Computed values

crystal, space group, case, functional, remark, result
InAs, "F-43m, No. 216", "interstitial Li at the (110) antiphase boundary, after sliding sideways from the ideal structure, charge +1", HSE06 on r2SCAN geometries, not checked against measurements, "E_seg at the most favorable fault site, negative for attraction to the fault 0.146 eV; ΔE_seg (most favorable site near the fault, negative = segregation favored) -0.031 eV"
vapor-phase ligand metathesis of NbI5 with Zn(C2H5)2 giving Nb(C2H5)I4 and Zn(C2H5)I, -, -, r2SCAN-D4//ωB97X-D3(BJ), not checked against measurements, enthalpy change of the reaction at 298 K -65.3 kJ/mol
a-InGaZnO4, -, "O atom (bonded to 2 In and 2 Zn; 3.12 Å from the defect) at an O vacancy holding one H (charge -1; as H on metal; the missing O was bonded to 2 Ga and 1 Zn; nearest metals Ga at 1.9 Å, Zn at 2.5 Å, Ga at 2.9 Å, Ga at 3.1 Å and In at 3.6 Å)", HSE06 on r2SCAN geometries, "such values missed their lab check; a learned potential made the glass; metals trap two of the electrons, and in HSE06 such forms are almost never as stable as charge +1; includes a lasting rearrangement of the glass; the sign means little, as η is near 1", NQCC C_Q for ¹⁷O 2.36 MHz
ZnO (P63mc) with Mo on 2.78% of the Zn sites (1.2×10²¹ cm⁻³), -, "periodic array of neutral dopants, at the undoped r2SCAN lattice, site symmetry 3m, no spin-orbit coupling", DFT-r2SCAN, the same calculation in HSE06 missed its lab check, "calculated host band gap change from the same number of free electrons alone (jellium countercharge, no dopant atoms) -0.050 eV; optical band gap widening (undoped host, same electron concentration, jellium background) 1.854 eV; optical mass m_opt with the donors replaced by host atoms and jellium at the same free-electron count 0.565 m₀; Drude plasma frequency of the pristine host with the same electron concentration and a uniform compensating background 2.40 eV"
reaction of adsorbed Ti(CH3)Cl3 with adsorbed H to give adsorbed TiCl3 and adsorbed CH4 on Al-terminated γ-TiAl(110), -, -, RPBE//rev-vdW-DF2, this method puts whole depositions too far uphill; may include the slab's own magnetism, reaction energy with each species adsorbed separately -0.19 eV
"amorphous multicomponent oxide with In, Ga and Zn cations in a mole ratio of 2:2:1", -, "In atom (neighbours O at 2.12, 2.14, 2.22, 2.23, 2.24 and 2.29 Å; nearest metal Ga at 3.03 Å; 3.29 Å from the defect) at interstitial H (charge +1; as a hydroxyl; nearest metals Ga at 2.4 Å, In at 2.5 Å, Ga at 2.7 Å, Ga at 2.8 Å and In at 3.2 Å)", r2SCAN ΔSCF, "not checked against measurements; a learned potential made the glass; without the cell's charged background, about 0.2 eV higher per unit of positive charge", XPS chemical shift ΔE_b of the In 3d level relative to its mean in the defect-free film -0.18 eV
monoclinic HfO2, "P21/c, No. 14", "substitutional Be impurity at the Hf site, charge -2, Be relaxed off the site, like an interstitial beside a vacancy, no free-carrier scattering, 1e20 defects/cm³, averaged over directions", PBEsol (partly with r2SCAN force constants) + T-matrix and Boltzmann transport, the same calculation in r2SCAN missed its lab check on dopants that give free carriers; the defect's scattering is probably a little low; the host's anharmonic force constants fit less well than usual, lattice thermal conductivity κ_L at 300 K including only the force-constant perturbation of the defect 8.91 W/mK
ZnTe, -, substitutional Sb impurity at the Zn site, r2SCAN+rVV10, -, "N_unpaired (q = +2) 1; N_unpaired (q = +1) 0.0; N_unpaired (q = 0) 1; N_unpaired (q = -1) 0.0; N_unpaired (q = -2) 1; Sb site-projected magnetic moment inside the PAW augmentation sphere, defect charge +2 0.08 μ_B"
the reaction CH3N(CH)NH2* → CH3NCH* + NH2* on Ni(111), -, -, rev-vdW-DF2, -, "N···N distance in the TS, breaking bond 1.87 Å; magnitude of the imaginary frequency at the transition state in the rigid-slab approximation 436 1/cm; q_ads(TS), net Bader charge -0.41 e; ZPE correction to the forward barrier -0.10 eV"
"reaction of RhCl(CO)2(g) with 1/6 Al(CH3)3(g) to form Rh(s), 1/6 AlCl3(g), 1/2 CH3Cl(g) and 2 CO(g)", -, -, rev-vdW-DF2, "this method missed its lab check, putting depositions too far uphill", "reaction energy (electronic) 0.05 eV; ΔG_rxn (200 °C, each gas at 1 bar) -0.84 eV; ΔG_rxn (300 °C, each gas at 1 bar) -1.01 eV; ΔG_rxn (400 °C, each gas at 1 bar) -1.17 eV"
amorphous Si3N4 with 4.3 NH2 and 4.3 NH per nm², -, "reaction [C5H7O2]* + Ru(dmpd)2 → dmpd* + [C5H7O2]Ru(dmpd) (Ru(dmpd)2 = bis(2,4-dimethylpentadienyl)ruthenium) at a full inhibitor layer of acetylacetone (enol) (bound by Hacac + NH2* → C5H7O2* + NH3; 3.4 per nm²), less one molecule per cell,, 1.16 nm² cell, gas at 10 Pa", transition-state theory on rev-vdW-DF2//r2SCAN+rVV10, "not checked against measurements; from a constrained structure, not a true saddle; its edge-sharing tetrahedra may be unusually reactive; one patch of a glass that a learned potential made; the slab has a lower form; with estimated vibrations", "log10 of the first-order rate constant for reaction of the adsorbed species, in s⁻¹, at 250 °C -55.5"
Al(N(CH3)2)2(CH3) adsorbed on Al-terminated Al3Ta(110), -, -, optB88-vdW//rev-vdW-DF2, the same calculation in rev-vdW-DF2 missed its lab check on binding energies, "harmonic-oscillator adsorption free energy at 10 Pa, 200 °C -1.24 eV; harmonic-oscillator adsorption free energy at 10 Pa, 300 °C -0.91 eV; harmonic-oscillator adsorption free energy at 10 Pa, 400 °C -0.57 eV"
gas-phase reaction Mo(C2H4)(CO)5 → Mo(CO)5 + C2H4, -, -, a collision-limit estimate on ωB97M(2)//PBE0-D3(BJ), not checked against measurements, upper-limit estimate of log10(k_∞ / s⁻¹) at T = 200 °C 4.0; upper-limit estimate of log10(k_∞ / s⁻¹) at T = 300 °C 6.4; upper-limit estimate of log10(k_∞ / s⁻¹) at T = 400 °C 8.1
clean W(110) surface, -, "bis(ethylcyclopentadienyl)ruthenium adsorbed on a full inhibitor layer of pyridine (bound by pyridine → C5H4N* + ½ H2; 4.7 per nm²), less one molecule per cell,, 1.48 nm² cell", rev-vdW-DF2//r2SCAN+rVV10, not checked against measurements, ΔE_ads for the molecularly adsorbed state (negative = stable) -1.09 eV
otherwise H-covered Si(001)-2×1, -, "reaction AsH2* + H* → AsH* + H2(g) (elimination from an adsorbed fragment; the group's H leaves with the other site's H) at neighbouring atoms of two dimers in one row (Ge-AsH2 and Ge-H), 2.36 nm² cell", r2SCAN+rVV10, not checked against measurements, ΔE_rxn (separated products) 1.02 eV
electron-impact ion-pair formation from gas-phase TaO(OH)2 yielding TaO(OH)⁺ and OH⁻, -, -, r2SCAN-D4//ωB97X-D3(BJ), not checked against measurements, thermodynamic threshold (T = 0 K) 11.44 eV